## splitting of Ti(NH<sub>3</sub>)Cl<sub>3</sub>* into TiCl<sub>3</sub>* + NH<sub>3</sub>* on the mixed nitrogen/titanium-terminated TiN(100) surface
harmonic transition-state theory on r²SCAN+rVV10//rev-vdW-DF2 results
remark: the same calculation in rev-vdW-DF2 missed its lab check on barriers; a lower minimum than the products' lies just after the saddle
log₁₀(k_−1/s⁻¹), reverse step, per site with θ = 1 for each reacting adsorbate, T = 300 °C: 9.1

## decomposition of surface-bound Al(CH<sub>3</sub>)<sub>2</sub>Cl to surface-bound Al(CH<sub>3</sub>)<sub>2</sub> and chlorine adatom on Mo(321)
harmonic transition-state theory on optB88-vdW//rev-vdW-DF2 results
remark: the same calculation in rev-vdW-DF2 missed its lab check on barriers; it probably has a faster way to split; no saddle, as the path falls straight to the products
log₁₀(k_−1/s⁻¹), reverse step, per site with θ = 1 for each reacting adsorbate, T = 300 °C: 6.0
log10 of the reaction probability per gas-surface collision at 300 °C: 0.0

## fragmentation of adsorbed SiIOCH<sub>3</sub> into CH<sub>3</sub>O and SiI adspecies on Si-terminated TaSi<sub>2</sub>(10-12)
harmonic transition-state theory on rev-vdW-DF2 results
remark: this method missed its lab check on barriers
log₁₀(k_−1/s⁻¹), reverse step, per site with θ = 1 for each reacting adsorbate, T = 300 °C: 8.0

## SiHCH2CHCH2* dissociation to SiCH2CHCH2* + H* on the NiSi(111) surface exposing both Ni and Si
harmonic transition-state theory on rev-vdW-DF2 results
remark: this method missed its lab check on barriers; a pose that displaces a surface atom is lower; the saddle is mainly another motion than the bond's breaking
log₁₀(k_−1/s⁻¹), reverse step, per site with θ = 1 for each reacting adsorbate, T = 300 °C: 5.0

## the reaction MoOI4* → MoOI3* + I* on Si-terminated tetragonal MoSi2(112)
harmonic transition-state theory on rev-vdW-DF2 results
remark: this method missed its lab check on barriers
log₁₀(k_−1/s⁻¹), reverse step, per site with θ = 1 for each reacting adsorbate, T = 300 °C: -0.5
log10 of the reaction probability per gas-surface collision at 300 °C: 0.0

## reaction Ti(CH3)Cp2* → TiCp2* + CH3* on Al-terminated Al3Ti(110)
harmonic transition-state theory on optB88-vdW//rev-vdW-DF2 results
remark: the same calculation in rev-vdW-DF2 missed its lab check on barriers; a bond is so stretched that an adsorbate may be little more than its pieces; only an estimate, as no saddle converged
log₁₀(k_−1/s⁻¹), reverse step, per site with θ = 1 for each reacting adsorbate, T = 300 °C: 10.9

## H<sub>2</sub>(a) → 2 H(a) over Ir(111) predosed with O to 9.7 atoms/nm², 1.03 nm² cell
harmonic transition-state theory on r²SCAN+rVV10//rev-vdW-DF2 results
remark: the same calculation in rev-vdW-DF2 missed its lab check on clean surfaces' barriers; the layer rearranges into a higher form than its reference, and a lower one may exist; the barrier may be too high, as the path starts above the reactants' lowest state; a stray imaginary mode, so a lower structure may lie near; the search may have missed a lower arrangement of the layer; DFT didn't follow the whole path
log₁₀(k_−1/s⁻¹), reverse step, per site with θ = 1 for each reacting adsorbate, T = 300 °C: 9.8

## the reaction Al(N(CH3)2)3* + CoCl2* → Al(N(CH3)2)3Cl* + CoCl* on Al/Co-terminated CoAl(110)
harmonic transition-state theory on r²SCAN+rVV10//rev-vdW-DF2 results
remark: the same calculation in rev-vdW-DF2 missed its lab check on barriers; the energy of spin polarization is rev-vdW-DF2's; the program warned about an electronic state; may be too high, as its change with spin is borrowed; the barrier may be far too high, as the path may not begin at the reactant's lowest pose; the slab's lower magnetic state isn't used
log₁₀(k_−1/s⁻¹), reverse step, per site with θ = 1 for each reacting adsorbate, T = 300 °C: 2.6

## dissociation of adsorbed CH<sub>3</sub>CCH into CH<sub>3</sub>CC* and H* on Al-terminated RuAl(100)
harmonic transition-state theory on rev-vdW-DF2 results
remark: this method missed its lab check on barriers
log₁₀(k_−1/s⁻¹), reverse step, per site with θ = 1 for each reacting adsorbate, T = 300 °C: 8.7
log10 of the reaction probability per gas-surface collision at 300 °C: 0.0

## reaction Cu(hfac)2* → Cu(hfac)* + hfac* on Cu(111), hfac: hexafluoroacetylacetonate
harmonic transition-state theory on RPBE//rev-vdW-DF2 results
log₁₀(k_−1/s⁻¹), reverse step, per site with θ = 1 for each reacting adsorbate, T = 300 °C: 10.5
log10 of the reaction probability per gas-surface collision at 300 °C: -9.3

## CH<sub>3</sub>OH* + F* → CH<sub>3</sub>O* + HF* on Ru(0001)
harmonic transition-state theory on RPBE//rev-vdW-DF2 results
log₁₀(k_−1/s⁻¹), reverse step, per site with θ = 1 for each reacting adsorbate, T = 300 °C: 11.4

## reaction Co(iPr-amd)2* → Co(CH3CH(CH2)NC(CH3)NCH(CH3)CH3)(iPr-amd)* + H* on Co/Si-terminated CoSi(100), iPr-amd: N,N'-diisopropylacetamidinate
harmonic transition-state theory on r²SCAN+rVV10//rev-vdW-DF2 results
remark: the same calculation in rev-vdW-DF2 missed its lab check on barriers; the energy of spin polarization is rev-vdW-DF2's; may be bound too weakly, as this method favours another spin; the barrier may be too low, as DFT didn't follow the whole path; the slab's lower magnetic state isn't used
log₁₀(k_−1/s⁻¹), reverse step, per site with θ = 1 for each reacting adsorbate, T = 300 °C: 6.2
log10 of the reaction probability per gas-surface collision at 300 °C: 0.0